Calculated properties

Calculations on Mn₂CoAl [F-43m] with DFT (r2SCAN) yield a mean Bader basin volume V_Bader of Mn of 13.2 Å3, a mean Bader basin volume V_Bader of Co of 15.7 Å3 and a mean Bader basin volume V_Bader of Al of 7.6 Å3.
With DFT (r2SCAN), we obtain for Ba₂Mg₁₅Ag₂ [R-3m] a mean Bader basin volume V_Bader of Ba of 31.8 Å3, a mean Bader basin volume V_Bader of Mg of 21.4 Å3 and a mean Bader basin volume V_Bader of Ag of 36.2 Å3.
With r2SCAN+rVV10, we obtain for La₆InBi₂Te₃ [C2/m] a mean Bader basin volume V_Bader of La of 25.3 Å3, a mean Bader basin volume V_Bader of In of 44.5 Å3, a mean Bader basin volume V_Bader of Bi of 45.9 Å3 and a mean Bader basin volume V_Bader of Te of 44.2 Å3.
With r2SCAN+rVV10, we obtain for CoAu₃(NH₃)₆(CN)₆·2H₂O [P-1] a mean Bader basin volume V_Bader of Co of 7.8 Å3, a mean Bader basin volume V_Bader of Au of 27.7 Å3, a mean Bader basin volume V_Bader of C of 11.7 Å3, a mean Bader basin volume V_Bader of O of 16.7 Å3, a mean Bader basin volume V_Bader of N of 16.4 Å3 and a mean Bader basin volume V_Bader of H of 3.0 Å3.
Calculations on CaLa8Ir4 [C2/m] with DFT (r2SCAN) yield a mean Bader basin volume V_Bader of Ca of 51.7 Å3, a mean Bader basin volume V_Bader of La of 32.2 Å3 and a mean Bader basin volume V_Bader of Ir of 37.2 Å3.
Calculations on K3Np2PuTe6 [C2/m] with r2SCAN+rVV10 yield a mean Bader basin volume V_Bader of K of 22.4 Å3, a mean Bader basin volume V_Bader of Np of 24.1 Å3, a mean Bader basin volume V_Bader of Pu of 23.7 Å3 and a mean Bader basin volume V_Bader of Te of 50.1 Å3.
With r2SCAN+rVV10, we obtain for Rb₂HfSe₃ [Cmcm] a mean Bader basin volume V_Bader of Rb of 29.9 Å3, a mean Bader basin volume V_Bader of Hf of 14.8 Å3 and a mean Bader basin volume V_Bader of Se of 42.2 Å3.
Calculations on TlAgHfS₃ [P2₁/m] with DFT (r2SCAN) yield a mean Bader basin volume V_Bader of Tl of 29.8 Å3, a mean Bader basin volume V_Bader of Ag of 17.8 Å3, a mean Bader basin volume V_Bader of Hf of 12.4 Å3 and a mean Bader basin volume V_Bader of S of 26.6 Å3.
With DFT (r2SCAN), we obtain for Mg₅Ni₆In [Cmmm] a mean Bader basin volume V_Bader of Mg of 5.4 Å3, a mean Bader basin volume V_Bader of Ni of 20.4 Å3 and a mean Bader basin volume V_Bader of In of 18.1 Å3.
With DFT (r2SCAN), we obtain for TlPO₃ [P2₁/c] a mean Bader basin volume V_Bader of Tl of 30.0 Å3, a mean Bader basin volume V_Bader of P of 2.9 Å3 and a mean Bader basin volume V_Bader of O of 16.3 Å3.
With DFT (r2SCAN), we obtain for SnAs₂O₄ [P2₁/c] a mean Bader basin volume V_Bader of Sn of 23.4 Å3, a mean Bader basin volume V_Bader of As of 18.1 Å3 and a mean Bader basin volume V_Bader of O of 14.7 Å3.
Calculations on Ni₃Pt₄Ga₂ [C2/m] with DFT (r2SCAN) yield a mean Bader basin volume V_Bader of Ni of 10.5 Å3, a mean Bader basin volume V_Bader of Pt of 17.2 Å3 and a mean Bader basin volume V_Bader of Ga of 10.3 Å3.
Calculations on Mg(ClO₃)₂·6H₂O [P2₁/c] with r2SCAN+rVV10 yield a mean Bader basin volume V_Bader of Mg of 4.5 Å3, a mean Bader basin volume V_Bader of H of 1.9 Å3, a mean Bader basin volume V_Bader of Cl of 11.6 Å3 and a mean Bader basin volume V_Bader of O of 17.7 Å3.
Calculations on Ba₃OSe₂ [C2/c] with r2SCAN+rVV10 yield a mean Bader basin volume V_Bader of Ba of 28.7 Å3, a mean Bader basin volume V_Bader of O of 18.6 Å3 and a mean Bader basin volume V_Bader of Se of 45.0 Å3.
With DFT (r2SCAN), we obtain for Ta₂Al₃ [Fdd2] a mean Bader basin volume V_Bader of Ta of 19.5 Å3 and a mean Bader basin volume V_Bader of Al of 13.7 Å3.
With DFT (r2SCAN), we obtain for Pd₂CuGa₈ [C2/m] a mean Bader basin volume V_Bader of Pd of 19.6 Å3, a mean Bader basin volume V_Bader of Cu of 13.0 Å3 and a mean Bader basin volume V_Bader of Ga of 16.8 Å3.